Simulation summary

Calculations on rhombohedral AlP3 [R-3m] with r²SCAN yield a states at the Fermi level of 0.034 per eV per atom.
Calculations on monoclinic RhPt5B3 [C2/m] with r²SCAN yield a states at the Fermi level of 0.23 per eV per atom.
With r²SCAN, we obtain for tetragonal Y2HfSi2 [P4/mbm] a states at the Fermi level of 0.75 per eV per atom.
With r2SCAN+U, we obtain for trigonal AlCrAsO6 [P-31c] a states at the Fermi level of 0.22 per eV per atom.
With r²SCAN, we obtain for monoclinic MnCo [Cm] a states at the Fermi level of 0.52 per eV per atom.
With r2SCAN+rVV10, we obtain for trigonal LaY2Te3 [P-3m1] a states at the Fermi level of 0.58 per eV per atom.
With r²SCAN, we obtain for Zr2Nb3W [R-3m] a states at the Fermi level of 1.53 per eV per atom.
Calculations on MgRhAl5 [P4/mmm] with r²SCAN yield a states at the Fermi level of 0.31 per eV per atom.